{"compound": "tantalum(III) nitride", "space_group": "P6̄2m", "system": "copper impurity atoms dissolved, rich limits set by the pure elements or spontaneous vacancies, ignoring other compounds", "method": "RPBE on r2SCAN geometries", "remark": "the same calculation in r2SCAN missed its lab check; may not be converged with the cell's size; this route is in doubt", "equilibrium E_a for Ta-vacancy-assisted diffusion from the ground-state site, Ta-rich [eV]": 5.73, "N-rich equilibrium activation enthalpy of diffusion via V_Ta, with its most stable site as the zero of energy [eV]": 3.76}
{"compound": "ditantalum carbide", "space_group": "P3̄m1", "system": "osmium impurity atoms dissolved, rich limits set by the pure elements or spontaneous vacancies, ignoring other compounds", "method": "RPBE on r2SCAN geometries", "remark": "the same calculation in r2SCAN missed its lab check", "equilibrium E_a for Ta-vacancy-assisted diffusion from the ground-state site, Ta-rich [eV]": 7.87, "C-rich equilibrium activation enthalpy of diffusion via V_Ta, with its most stable site as the zero of energy [eV]": 6.88}